Computed values

According to r2SCAN, CaRhIrGe2 in I-4m2, No. 119 has a field gradient Vzz (Rh) of -0.29 ×10²¹ V/m².
At the r2SCAN level, Cr5Os in P4/mmm, No. 123 shows a field gradient Vzz (Os) of 2.77 ×10²¹ V/m², a field gradient's asymmetry (Os) of 0.00, a quadrupole coupling size (Os) of 57.5 MHz and a highest NQR line (Os) of 28.8 MHz.
At the r2SCAN level, Ni6Ir2Si in C2/m, No. 12 shows a field gradient Vzz (Ir) of -11.7 ×10²¹ V/m², a field gradient's asymmetry (Ir) of 0.06, a quadrupole coupling size (Ir) of 231 MHz and a highest NQR line (Ir) of 115 MHz.
At the r²SCAN+rVV10 level, Y6RhTe2 in Pnma shows a field gradient Vzz (Rh) of 10.4 ×10²¹ V/m² and a field gradient's asymmetry (Rh) of 0.45.
At the r2SCAN level, CaRuIrAs2 in I-4m2 shows a field gradient Vzz (Ru) of 0.80 ×10²¹ V/m².
According to r2SCAN, Mg2Ir2Si3 in C2/m, No. 12 has a field gradient Vzz (Ir) of -10.6 ×10²¹ V/m² and a field gradient's asymmetry (Ir) of 0.62.
At the r2SCAN level, V2CoIr in P4/mmm, No. 123 shows a field gradient Vzz (Ir) of 10.3 ×10²¹ V/m², a field gradient's asymmetry (Ir) of 0.00, a quadrupole coupling size (Ir) of 203 MHz and a highest NQR line (Ir) of 102 MHz.
According to r2SCAN, Ta2Pt9Al in P4/mmm, No. 123 has a field gradient Vzz (Ta) of 2.10 ×10²¹ V/m², a quadrupole coupling size (Ta) of 161 MHz and a highest NQR line (Ta) of 34.5 MHz.
At the r²SCAN+rVV10 level, BaSrIrGe in R3m, No. 160 shows a field gradient Vzz (Ir) of 29.0 ×10²¹ V/m², a field gradient's asymmetry (Ir) of 0.00, a quadrupole coupling size (Ir) of 573 MHz and a highest NQR line (Ir) of 286 MHz.
At the r2SCAN level, La6Sn2C in Fm-3m shows a field gradient Vzz (La) of -6.47 ×10²¹ V/m², a quadrupole coupling size (La) of 32.2 MHz, a highest NQR line (La) of 6.90 MHz, a field gradient Vzz (C) of -0.08 ×10²¹ V/m² and a field gradient's asymmetry (C) of 0.00.
At the r2SCAN level, PtCuSb in Cmce, No. 64 shows a field gradient Vzz (Pt) of -15.9 ×10²¹ V/m² and a field gradient's asymmetry (Pt) of 0.76.
According to r2SCAN, LaY2Al2 in P4/mbm, No. 127 has a field gradient Vzz (Al) of 2.97 ×10²¹ V/m², a field gradient's asymmetry (Al) of 0.15, a quadrupole coupling size (Al) of 10.5 MHz and a highest NQR line (Al) of 3.14 MHz.
At the r2SCAN level, SrNiIrCu in R3m, No. 160 shows a field gradient Vzz (Ir) of 5.36 ×10²¹ V/m², a field gradient's asymmetry (Ir) of 0.00, a quadrupole coupling size (Ir) of 106 MHz and a highest NQR line (Ir) of 52.8 MHz.
At the r2SCAN level, Ce6Ru2Hg in C2/m shows a field gradient Vzz (Hg) of -9.28 ×10²¹ V/m² and a field gradient's asymmetry (Hg) of 0.62.
At the r2SCAN level, MgWIr2 in P4/mmm, No. 123 shows a field gradient Vzz (Ir) of 19.0 ×10²¹ V/m², a field gradient's asymmetry (Ir) of 0.00, a quadrupole coupling size (Ir) of 374 MHz and a highest NQR line (Ir) of 187 MHz.
According to r2SCAN, La2RhIrIn4 in Amm2, No. 38 has a field gradient Vzz (Ir) of 32.1 ×10²¹ V/m², a field gradient's asymmetry (Ir) of 0.36, a quadrupole coupling size (Ir) of 633 MHz and a highest NQR line (Ir) of 323 MHz.